Calculated properties

## NaMg4Bi3 (space group R-3m)
r2SCAN+rVV10 results
energy separation between the two highest valence bands: 0.00 eV

## BaBi6O4(PO4)4 (space group P-1)
r²SCAN results
energy separation between the two highest valence bands: 0.00 eV

## HgCdIn2I4 (space group C2/m)
r2SCAN+rVV10 results
energy separation between the two highest valence bands: 0.97 eV

## Mg2SnS4 (space group Pnma)
r²SCAN results
energy separation between the two highest valence bands: 0.00 eV

## SmBiW2O9 (space group Pnma)
r²SCAN results
energy separation between the two highest valence bands: 0.00 eV

## BaAgScS3 (space group Pnma)
r²SCAN results
energy separation between the two highest valence bands: 0.00 eV

## SnTa(PO4)3 (space group R3c)
r²SCAN results
energy separation between the two highest valence bands: 0.03 eV

## Tl4InCl5 (space group I4)
r2SCAN+rVV10 results
energy separation between the two highest valence bands: 0.50 eV